According to r2SCAN+rVV10, the reaction O-H* + Hf(NMe2)4 → O-Hf(NMe2)3* + HNMe2 (Hf(NMe2)4 = tetrakis(dimethylamido)hafnium) at a full inhibitor layer of 3-hexyne (bound by hexyne + H* → C6H11*; 2.7 per nm²) on amorphous WO3 with 4.1 OH per nm² (a model of tungsten's native oxide) (1.46 nm² cell) (remark: not checked against measurements; a surface atom is drawn up, over an unknown barrier; may be too low, as electrons probably enter the slab's coarsely sampled conduction band; one patch of a glass that a learned potential made) has a reaction energy from the separated reactants to the adsorbed products of 0.79 eV and an E(separated products) − E(separated reactants) of 0.19 eV.

According to r2SCAN+rVV10, the reaction O-H* + Ru(dmbd)(CO)3 → O-Ru(CO)3(dmbd·H)* (Ru(dmbd)(CO)3 = tricarbonyl(2,3-dimethylbutadiene)ruthenium) on hexagonal La<sub>2</sub>O<sub>3</sub>(0001) surface with a hydroxyl density of 10.0 OH/nm² (simulation cell cross-section 1.20 nm²) (remark: not checked against measurements; other bonds change too; the slab has a lower form; the surface has many forms, and lower ones may exist) has a reaction energy from the separated reactants to the adsorbed products of 0.37 eV.

At the rev-vdW-DF2//r2SCAN+rVV10 level, the reaction Mo(cht)(CO)3 → Mo(cht)(CO)2* + CO* (Mo(cht)(CO)3 = tricarbonyl(cycloheptatriene)molybdenum) at a full inhibitor layer of acetic acid (bound by AcOH → C2H3O* + O* + ½ H2; 3.9 per nm²), less one molecule per cell, on Mo (110), bare (simulation cell cross-section 1.54 nm²) (remark: not checked against measurements) shows a reaction energy from the separated reactants to the adsorbed products of -1.54 eV.

According to r2SCAN+rVV10, the reaction HfI4 → HfI3* + I* at a full inhibitor layer of butylphosphonic acid (bound by BuPO3H2 → PC4H10O3* + ½ H2; 5.4 per nm²), less one molecule per cell, on Cu (111), bare (simulation cell cross-section 1.48 nm²) (remark: not checked against measurements; the inhibitors move aside, over an unknown barrier; the reference layer relaxed to a lower form) has a reaction energy from the separated reactants to the adsorbed products of -0.84 eV.